DFT results

* Ag2HgS2Se2Si in P1, No. 1: r2SCAN+rVV10 ΔH_f -0.4 eV per atom
* Y3Pd2Si3 in Cmcm: DFT (r2SCAN) ΔH_f -1.0 eV per atom
* La2MgSb4 in P-4m2, No. 115, non-spin-polarized: vdW-DF-cx ΔH_f -0.8 eV per atom
* ikunolite (Bi4S3): optB86b-vdW ΔH_f -0.3 eV per atom